1. a-Al2O3 slab with 7.2 surface OH per nm², reaction [C5H7O2]* + Hf(NMe2)4 → NMe2* + [C5H7O2]Hf(NMe2)3* (Hf(NMe2)4 = tetrakis(dimethylamido)hafnium) at a full inhibitor layer of acetylacetone (enol) (bound by Hacac + OH* → C5H7O2* + H2O; 3.6 per nm²), 10 Pa gas pressure, 1.11 nm² cell: transition-state theory on r²SCAN+rVV10 (remark: not checked against measurements; a higher saddle may lie on the way; from a constrained structure, not a true saddle; one patch of a glass that a learned potential made; the slab has a lower form; with estimated vibrations) log10 of the prefactor of the reaction from the adsorbed state in s⁻¹ (250 °C) 13.1, log10 of the rate constant of the reaction from the adsorbed state in s⁻¹ (250 °C) -1.7
2. (0001)-oriented Ru with a (2×2) superstructure of hcp-bound O (one O per four surface Ru atoms), reaction BuSH → SBu* + H* (by S-H scission, with the H going to the surface's O; BuSH = butanethiol), 10 Pa gas pressure, 1.01 nm² cell: transition-state theory on r²SCAN+rVV10 (remark: this method missed its lab check on sticking probabilities) log10 of the prefactor of the reaction from the adsorbed state in s⁻¹ (250 °C) 13.0, log10 of the rate constant of the reaction from the adsorbed state in s⁻¹ (250 °C) 8.9
3. Cl-covered α-cristobalite SiO2(101) (Cl coverage 4.9 nm⁻²), reaction aniline → NHPh* + H* (by N-H scission, opening one of the surface's Si-O bonds), 10 Pa gas pressure, 1.63 nm² cell: transition-state theory on r²SCAN+rVV10 (remark: this method missed its lab check on sticking probabilities; with estimated vibrations) log10 of the prefactor of the reaction from the adsorbed state in s⁻¹ (250 °C) 10.9, log10 of the rate constant of the reaction from the adsorbed state in s⁻¹ (250 °C) -5.7
4. amorphous Si3N4 with 4.3 NH2 and 4.3 NH per nm², reaction Mo(MeCp)(CO)2(NO) → Mo(MeCp)(CO)(NO)* + CO (Mo(MeCp)(CO)2(NO) = dicarbonyl(methylcyclopentadienyl)(nitrosyl)molybdenum) at a full inhibitor layer of acetylacetone (enol) (bound by Hacac + NH2* → C5H7O2* + NH3; 3.4 per nm²), less one molecule per cell,, 1.16 nm² cell, gas at 10 Pa: transition-state theory on r²SCAN+rVV10 (remark: not checked against measurements; an unconfirmed saddle; its edge-sharing tetrahedra may be unusually reactive; one patch of a glass that a learned potential made; the slab has a lower form; with estimated vibrations) log10 of the prefactor of the reaction from the adsorbed state in s⁻¹ (250 °C) 12.4, log10 of the rate constant of the reaction from the adsorbed state in s⁻¹ (250 °C) -11.3
5. bare W(110), reaction [C3H8N]* + Hf(NMe2)4 → NMe2* + [C3H8N]Hf(NMe2)3* (Hf(NMe2)4 = tetrakis(dimethylamido)hafnium) at a full inhibitor layer of trimethylamine (bound by NMe3 → C3H8N* + ½ H2; 3.4 per nm²), less one molecule per cell,, 1.48 nm² cell, gas at 10 Pa: transition-state theory on r²SCAN+rVV10 (remark: not checked against measurements; an unconfirmed saddle; with estimated vibrations) log10 of the prefactor of the reaction from the adsorbed state in s⁻¹ (250 °C) 8.5, log10 of the rate constant of the reaction from the adsorbed state in s⁻¹ (250 °C) -9.7
6. Cu (111), bare, reaction [C4H9S]* + HfI4 → I* + [C4H9S]HfI3 at a full inhibitor layer of butanethiol (bound by BuSH → C4H9S* + ½ H2; 6.1 per nm²), 10 Pa gas pressure, 1.48 nm² cell: transition-state theory on r²SCAN+rVV10 (remark: not checked against measurements; a higher saddle may lie on the way; a surface atom is drawn up, over an unknown barrier; an inhibitor lifts off the surface, over an unknown barrier; from a constrained structure, not a true saddle; includes a rearrangement of the surface; the top may be a constrained point on the way into the layer; with estimated vibrations) log10 of the prefactor of the reaction from the adsorbed state in s⁻¹ (250 °C) 12.7, log10 of the rate constant of the reaction from the adsorbed state in s⁻¹ (250 °C) -14.4
7. a-HfO2 slab with 6.7 surface OH per nm², reaction O-[C3H7Cl2Si]* + HfCp(NMe2)3 → O-Hf(C5H5)(NMe2)2* + [C3H7Cl2Si]NMe2 (HfCp(NMe2)3 = (cyclopentadienyl)tris(dimethylamido)hafnium) at a full inhibitor layer of trichloro(propyl)silane (bound by Si(nPr)Cl3 + H* → SiC3H7Cl2* + HCl; 2.5 per nm²), 10 Pa gas pressure, 1.19 nm² cell: transition-state theory on r²SCAN+rVV10 (remark: not checked against measurements; from a constrained structure, not a true saddle; one patch of a glass that a learned potential made; with estimated vibrations) log10 of the prefactor of the reaction from the adsorbed state in s⁻¹ (250 °C) 8.1, log10 of the rate constant of the reaction from the adsorbed state in s⁻¹ (250 °C) -26.8